r2SCAN meta-GGA predicts that a Zn atom (bonded to 4 O; 3.89 Å from the defect) at an O vacancy holding one H (charge -1; as H on metal; the missing O was bonded to 2 Ga and 1 Zn; nearest metals Ga at 1.6 Å, Zn at 1.8 Å, Ga at 3.1 Å, Zn at 3.4 Å and Ga at 3.5 Å) in amorphous Ga-Zn oxide (Ga:Zn = 2:1) (remark: not checked against measurements; a learned potential made the glass; metals trap two of the electrons; without the cell's charged background, about 0.2 eV higher per unit of positive charge; with the core hole its sign may differ) has a Zn 1s BE shift (initial state only) vs. mean Zn BE of the defect-free film of -0.51 eV and a ΔEB(Zn 1s, initial state) with respect to the same site in the defect-free cell of -0.13 eV.

r2SCAN meta-GGA predicts that a Zn atom (bonded to 4 O; 3.68 Å from the defect) at interstitial H (charge -1; as H on metal; nearest metals Zn at 1.6 Å, Zn at 1.7 Å, In at 2.8 Å, Zn at 2.8 Å and Zn at 3.3 Å) in amorphous indium zinc oxide with an atomic In:Zn ratio of 1:2 (remark: not checked against measurements; a learned potential made the glass; usually not the lowest form at this charge; without the cell's charged background, about 0.2 eV higher per unit of positive charge; with the core hole its sign may differ) has a Zn 1s BE shift (initial state only) vs. mean Zn BE of the defect-free film of 0.16 eV and a ΔEB(Zn 1s, initial state) with respect to the same site in the defect-free cell of -0.12 eV.

r2SCAN meta-GGA predicts that a Zn atom (bonded to 4 O; 3.63 Å from the defect) at an O vacancy (charge +2; the missing O was bonded to 1 Ga and 2 Zn; nearest metals Zn at 2.3 Å, Zn at 2.6 Å, Ga at 2.9 Å, Zn at 3.1 Å and Zn at 3.1 Å) in amorphous gallium zinc oxide with an atomic Ga:Zn ratio of 1:2 (remark: not checked against measurements; a learned potential made the glass; without the cell's charged background, about 0.2 eV higher per unit of positive charge; with the core hole its sign may differ) has a Zn 1s BE shift (initial state only) vs. mean Zn BE of the defect-free film of -0.01 eV and a ΔEB(Zn 1s, initial state) with respect to the same site in the defect-free cell of 0.19 eV.

r2SCAN meta-GGA predicts that a Zn atom (neighbours O at 1.87, 1.92, 2.11 and 2.17 Å; nearest metal Zn at 3.07 Å; 2.75 Å from the defect) at interstitial H (charge +1; as a hydroxyl; nearest metals Zn at 2.3 Å, Zn at 2.4 Å, Zn at 2.8 Å, Zn at 2.8 Å and Zn at 2.8 Å) in amorphous indium zinc oxide with an atomic In:Zn ratio of 1:5 (remark: not checked against measurements; a learned potential made the glass; without the cell's charged background, about 0.2 eV higher per unit of positive charge; with the core hole its sign may differ) has a Zn 1s BE shift (initial state only) vs. mean Zn BE of the defect-free film of 0.53 eV and a ΔEB(Zn 1s, initial state) with respect to the same site in the defect-free cell of 0.35 eV.